First-principles data

DFT-r2SCAN gives NiPdIrTa [I-4m2] a volumetric mass density of 15.75 g/cm3, a mean nearest-neighbour distance of 2.707 Å, a unit-cell parameter a of 3.874 Å, a c of 7.562 Å and a mean distance between the palladium site and the 12 closest atoms of 2.717 Å. PET-OMat-S+D3(BJ) (machine-learned potential) gives Ga4BAs5 [I-4m2] a K0 of 76 GPa. DFT-r2SCAN predicts that MgPdGa [P-6m2] has a volume of 16.4 Å³ per atom. DFT-PBEsol predicts that IrZr2 [I4/mcm] ([100], [001] shear strain component = +4.5%) has a lowest zone-center optical phonon frequency (negative if imaginary) of 74.26 1/cm. PBEsol+D3(BJ) gives AsTe2 [C2/m] ([001], [010] shear strain component = +3%) a computed band gap Eg of 0.00 eV. DFT-PBEsol gives zinc molybdate (ZnMoO4) [P2/c] ((100) in-plane biaxial strain of -1.5%) an energy relative to the unstrained structure of 3.617 meV per atom and a mean in-plane stress σ∥ (positive = tensile) of -3.600 GPa. DFT-PBEsol predicts that CuNi2Ru [P-6m2] has an intrinsic resistivity at 300 K of 9.1 μΩ-cm. DFT-PBEsol predicts that Sr2Ba2AsSbBr2 [P2/m] has a computed lowest direct band-gap energy E_dir of 0.786 eV. rVV10 predicts that Ti5Zn [P-6m2] has a density of states within about 0.2 eV of the Fermi energy of 1.016 states/eV per atom. DFT-r2SCAN gives Pd5ScS [P4/mmm] a volume of 15.7 Å³ per atom. DFT-r2SCAN gives Pb4SnS3Se2 [I4mm] a lowest zone-center optical phonon frequency (negative if imaginary) of -32.61 1/cm. PET-MAD-S 1.6 (machine-learned potential) predicts that GaAg2MgBa [Imm2] (remark: doubtful: it relaxed to a cell whose proportions differ from the given one's by over 8%) has a K0 of 47 GPa. DFT-HSE06 gives AgNbHf [P4/nmm] (remark: without LO-TO splitting) a highest-frequency Γ mode without LO–TO splitting of 227 1/cm. PBEsol+D3(BJ) gives In2GaAlO6 [P-6m2] (+2.4% biaxial strain in the (0001) plane, other dimensions held) a computed lowest direct band-gap energy E_dir of 1.698 eV. DFT-r2SCAN gives CuAgB2S4 [I-4] (-1.2% biaxial strain in the (100) plane) an energy relative to the unstrained structure of 2.064 meV per atom and a mean in-plane stress σ∥ (positive = tensile) of -1.831 GPa. MACE-MPA-0 (machine-learned potential) predicts that ordered Ge0.125Si0.875 [Pmm2] (uniaxial strain ∥ [001]: +2%) has an energy relative to the unstrained structure of 2.205 meV per atom and a uniaxial stress σ (positive in tension) of 1.755 GPa. DFT-HSE06 predicts that CaYCdAg [F-43m] has a c44 of 32.60 GPa, a Poisson's ratio (Voigt–Reuss–Hill average) of 0.283, a speed of sound (longitudinal, polycrystalline) of 3.771 km s⁻¹, a transverse elastic wave velocity in the polycrystal of 2.074 km s⁻¹ and a θD from elastic constants of 232.2 K. DFT-HSE06 gives Al6CuAg [P4/mmm] (remark: doubtful: it includes the strain energy of another functional's geometry) an E_form of 0.02 eV/atom. DFT-PBEsol predicts that Al4ScSb2P3 [P1] has a K0 of 64 GPa. DFT-HSE06 predicts that CsRbCdZrO4 [I-4] has a computed band gap Eg of 4.36 eV. rVV10 gives PSeCl [P3m1] (on the lattice of AsSeCl) a lowest zone-center optical phonon frequency (negative if imaginary) of 51.46 1/cm. DFT-r2SCAN predicts that NbLi5O5 [C2/m] has a lowest zone-center optical phonon frequency (negative if imaginary) of 19.83 1/cm. TPSS predicts that BaSrAlTaO6 [F-43m] (remark: doubtful: it includes the strain energy of another functional's geometry) has a Sr2AlTaO6–Ba2AlTaO6 mixing energy (Fm-3m endmembers as reference) of 7.513 meV per atom. HISS predicts that Rb5NaO2Te [P4/mmm] has a volume of 35.2 Å³ per atom.